First-principles data

When the (-212) surface of CoAuF6 (space group P-1) (ending in half a plane of F over half a plane of F and F) is calculated with r2SCAN+U+rVV10, the sphere-integrated magnetisation of the outermost cobalt atoms is 2.90 μ_B.
We ran r²SCAN on the (103) surface of Co3Al2Si (space group P4/mmm) (ending in Co3Al2Si over Co3Al2Si) and found that its sphere-integrated magnetisation of the outermost cobalt atoms is 0.99 μ_B.
When the (100) surface of BiMnGaO5 (space group Pbam) (ending in BiO2 over GaO2) is calculated with r2SCAN+U, the sphere-integrated magnetisation of the outermost manganese atoms is 2.54 μ_B.
We ran r²SCAN on the monoclinic FeGe2 (20-1) surface (space group C2/m, no. 12) (terminated by Ge over Ge and Fe) and found that its sphere-integrated magnetisation of the outermost iron atoms is 2.46 μ_B.
We ran r²SCAN on the hexagonal FeNb4S8 (0001) surface (space group P6_3/mmc, no. 194) (terminated by half a plane of Fe over 4 S) and found that its sphere-integrated magnetisation of the outermost iron atoms is 2.99 μ_B.
When the (101) surface of Sc5MgCo4 (space group P4/mmm) (ending in Co over Sc and Co) is calculated with r²SCAN, the sphere-integrated magnetisation of the outermost cobalt atoms is 1.90 μ_B and the sphere-integrated magnetisation of the outermost scandium atoms is 0.13 μ_B.
When the (001) surface of La4Cu6MnS10 (space group P-1) (ending in half a plane of S over Cu) is calculated with r²SCAN, the sphere-integrated magnetisation of the outermost manganese atoms is 4.34 μ_B.
When the rhombohedral CrBr3 (10-17) surface (terminated by Br over Br, Br, Cr, Br and Cr) is calculated with r2SCAN+U+rVV10, the sphere-integrated magnetisation of the outermost chromium atoms is 2.80 μ_B.